First-principles data

r2SCAN+rVV10 run on trigonal In4NbS2 [P-3m1, No. 164] finished: theoretical band gap of the free-standing monolayer = 0.00 eV